Q: What does DFT-r2SCAN give for tetragonal Ga2At3 [I41/amd] (+1.5% equibiaxial strain in (110)) (remark: doubtful)?
A: The longest At–X distance (X = first-shell neighbor) is 3.521 Å.